Crystal	Symmetry	System	lab value	Theory	Remark	Result
La2O	P4/mmm	(110) surface, 12.8 Å film	-	BLYP	doubtful: it includes the strain energy of another functional's geometry	surface energy 0.55 J/m²
Hf3TiO8	Immm	-	-	PBEsol	-	static dielectric constant 50.1
La4PtSeS2	P2/m	V_La^0 (next to 1 Pt, 3 S and 2 Se), 32-atom cell	-	PBEsol	-	density of states within about 0.4 eV of the Fermi level 0.647 states/eV per atom
InB4P5	Cm	neutral In-on-P antisite (next to 3 B), 30-atom cell	-	HISS	-	density of states within about 0.4 eV of the Fermi level 0.069 states/eV per atom
BSb	P42/mnm	-	-	LDA	-	hole mass (harmonic mean over directions) 0.285 m_e
Hf3Te2	I4/mmm	vanadium substituting for Hf (10-fold site), 1 in 15	-	r²SCAN+D3(BJ)	-	density of states within about 0.4 eV of the Fermi level 0.502 states/eV per atom
YNi2Ge	P63/mmc	(10-10) surface, 7.0 Å film	-	PBEsol	-	surface energy 2.02 J/m²
Sr6SeTe5	C2/m	-	-	HSE06+SOC	-	calculated widest gap near the Fermi level 2.273 eV; calculated gap between filled and empty levels 2.273 eV
CdIn2O4	I41/amd	Ru substituting for In, 1 in 8	-	WC	doubtful: the moment doesn't fit the electron count, so bands are partly filled on this k-mesh	net spin moment of the cell 1.111 μB; largest spin moment on one atom 0.909 μB
EuGa2Al2	I4/mmm	-	-	PBEsol	-	volume 19.4 Å³ per atom
laurionite-type HPbOI	-	(010) surface, 8.3 Å film	-	r²SCAN+rVV10	-	electron affinity 2.24 eV
Ca3Al2O6	I4/mmm	-	Ca3Al2O6 (Pa-3): formation enthalpy = -3587.8 kJ/mol (298.15 K)	SevenNet-0+D3(BJ) (machine-learned potential)	-	formation energy -3.13 eV per atom